Simulation summary

* Zn₃CaCs₄F₁₂ [R3̄m]: r²SCAN calculated band gap 6.1 eV
* Mn₂WB₄ [Immm]: r²SCAN nearest neighbours (B–B) 1.79 Å, nearest neighbours (Mn–B) 2.14 Å, nearest neighbours (W–B) 2.34 Å
* NiY₂La [Pnma]: r²SCAN (remark: metallic, and in good metals electrons carry most of the heat) bulk over shear modulus 2.15, longitudinal sound speed 3.68 km/s, transverse sound speed 1.97 km/s, mean sound speed 2.20 km/s, Debye temperature 216 K, minimum lattice thermal conductivity 0.46 W/(m K)
* InAg₂TlBr₆ [R3]: r2SCAN+rVV10 mean electron mass 1.00 electron masses
* ReCeB₄ [Pbam]: r²SCAN mean Bader charge (Ce) 1.58 e, mean Bader charge (Re) 0.36 e, mean Bader charge (B) -0.49 e
* spinel Rh₂CdO₄: r²SCAN elastic constant (C11) 226 GPa, elastic constant (C12) 170 GPa, elastic constant (C44) 59.1 GPa
* CoZr₆Si₂ [P6̄2m]: r²SCAN unscreened plasma energy of free electrons 3.41 eV, least unscreened plasma energy over polarisations 2.63 eV, lowest plasmon 17.16 eV, plasmonic quality −ε1/ε2 at 633 nm 0.04, sunlight absorbed by an opaque piece 42 %, daylight through a 10 nm film 23 %
* CoAsTe [Pbca]: r²SCAN electrons per atom (filled shells, Te 5s) 1.8, band centre from the valence band top (filled shells, Te 5s) -11.99 eV, electrons per atom (filled shells, Te 5p) 4.1, band centre from the valence band top (filled shells, Te 5p) -3.93 eV